{"compound": "monoclinic Sr2Au2In3", "space_group": "C2/m", "method": "DFT-r2SCAN", "real part of the dielectric constant at a wavelength of 633 nm": -9.8, "imaginary part of the dielectric function at 633 nm": 15}
{"compound": "tetragonal LiPd4HgP", "space_group": "P4/mmm", "method": "DFT-r2SCAN", "real part of the dielectric constant at a wavelength of 633 nm": -6.5, "imaginary part of the dielectric function at 633 nm": 19}
{"compound": "cubic Ti2VCo", "space_group": "Fm-3m", "method": "DFT-r2SCAN", "real part of the dielectric constant at a wavelength of 633 nm": 14, "imaginary part of the dielectric function at 633 nm": 26}
{"compound": "Ti3P-type Nb3Si", "method": "DFT-r2SCAN", "real part of the dielectric constant at a wavelength of 633 nm": 0.41, "imaginary part of the dielectric function at 633 nm": 27}
{"compound": "tetragonal ScRh2B2", "space_group": "I4/mmm", "method": "DFT-r2SCAN", "real part of the dielectric constant at a wavelength of 633 nm": 2.1, "imaginary part of the dielectric function at 633 nm": 23}
{"compound": "tetragonal ordered CaPt2Ga0.5Al1.5", "space_group": "P-4m2", "method": "DFT-r2SCAN", "real part of the dielectric constant at a wavelength of 633 nm": -12, "imaginary part of the dielectric function at 633 nm": 12}
{"compound": "monoclinic Sc3In2Se6", "space_group": "C2/m", "method": "r2SCAN+rVV10", "real part of the dielectric constant at a wavelength of 633 nm": 10, "imaginary part of the dielectric function at 633 nm": 4.4}
{"compound": "Ag9Ga2Sn", "space_group": "P4/mmm", "method": "DFT-r2SCAN", "real part of the dielectric constant at a wavelength of 633 nm": -20, "imaginary part of the dielectric function at 633 nm": 5.3}